Calculated properties

| compound | case | theory | remark | bond length d(Cu-O) [Å] |
|---|---|---|---|---|
| bare Cu2O(111) | surface Cu atom (bonded to O; 2.8 Å below the adsorbate-free surface's top heavy atom) beside the adsorbed product of the step HfCl4 → HfCl3* + Cl*, coverage 0.81 per nm² | r2SCAN+rVV10 | another termination may be more stable; the surface is metastable, as it has a lower form; the product may have lower forms | 1.92 |